Computed values

* bare WC(0001), ending in W, ordered monolayer of the carboxylic acid C19H38O2 (R-COOH → RCOO* + ½ H2, R = octadecyl), 5.47 molecules/nm², 2 per cell: rev-vdW-DF2 (remark: a carboxylate has bent over, and binds through its carbon too) number of gauche dihedrals in the tail chains 0 per cell, mean count of surface attachment bonds 3.5 per molecule, average length of the bonds between the molecule's oxygen and surface tungsten 2.07 Å, average length of the bonds between the molecule's carbon and surface tungsten 2.50 Å
* gas-phase dissociative ionization e⁻ + MnCp(C2Me2)(CO) → MnCp(C2Me2) + CO⁺ + 2 e⁻, C2Me2: 2-butyne: PBE0-D3(BJ)//ωB97X-D3(BJ) (remark: not checked against measurements; a ground state's spin is unsure) thermodynamic threshold energy at 0 K 14.41 eV
* amorphous Ga-Zn oxide (Ga:Zn = 2:1), Zn atom (neighbours O at 1.92, 1.93, 1.94 and 2.05 Å; nearest metal Ga at 2.97 Å), defect-free, quenched sample 8: HSE06 ΔSCF on r2SCAN geometries (remark: not checked against measurements; a learned potential made the glass) Zn 2p chemical shift in binding energy, referenced to the average of all Zn sites in the defect-free film -0.14 eV
* OsSi in Pm-3m, No. 221, freestanding NW (wire axis ∥ [110], D = 0.48 nm), periodic Os3Si3 cell of 6 atoms, current parallel to the wire, at 300 K: RPBE on rescaled r2SCAN geometries (remark: not checked against measurements; partly reconstructed from the ideal cut) ballistic conductance G with a rigid -0.2 eV shift of the Fermi level 1.19 G₀, ballistic conductance G with a rigid -0.1 eV shift of the Fermi level 2.10 G₀, ballistic conductance G with a rigid +0.1 eV shift of the Fermi level 1.47 G₀, ballistic conductance G with a rigid +0.2 eV shift of the Fermi level 2.87 G₀
* a-InGaZnO4 (cooling rate 3 K/ps), In atom (bonded to 5 O; 2.47 Å from the defect) at an O vacancy (charge +2; the missing O was bonded to 2 In and 1 Ga; nearest metals Ga at 2.3 Å, In at 2.5 Å, Zn at 2.6 Å, In at 2.9 Å and Zn at 3.2 Å): r²SCAN (remark: not checked against measurements; a learned potential made the glass; includes a lasting rearrangement of the glass; without the cell's charged background, about 0.2 eV higher per unit of positive charge; with the core hole its sign may differ) initial-state ΔBE(In 1s) vs. the In mean in the defect-free film 0.30 eV, initial-state chemical shift of the In 1s XPS binding energy from the same atom's defect-free value 0.10 eV
* amorphous In-Zn oxide (In:Zn = 1:1), O atom (bonded to 2 In and 1 Zn; 3.68 Å from the defect) at an O vacancy (charge 0; the missing O was bonded to 3 In; nearest metals In at 2.0 Å, In at 2.3 Å, In at 2.6 Å, Zn at 3.2 Å and Zn at 3.3 Å): LAK on r2SCAN geometries (remark: such values missed their lab check; a learned potential made the glass; it may ionize in a larger cell) electric quadrupole coupling constant C_Q of the O-17 nucleus 4.79 MHz
* otherwise H-covered 3C-SiC(001)-2×1, reaction NH2* → NH2(g) (desorption of a radical) at a surface Si atom, a neighbouring Si bears H, 1.52 nm² cell: HSE06-D3(BJ)//r2SCAN+rVV10 (remark: not checked against measurements) energy of desorption 4.31 eV
* amorphous GaZnO_x (Ga/Zn = 5/1), O atom (bonded to 3 Ga at 1.86 to 1.90 Å), quenched, defect-free, sample ID 6: r²SCAN (remark: such values missed their lab check; a learned potential made the glass) electric quadrupole coupling constant C_Q of the O-17 nucleus 5.72 MHz, electric-field-gradient (EFG) asymmetry η 0.39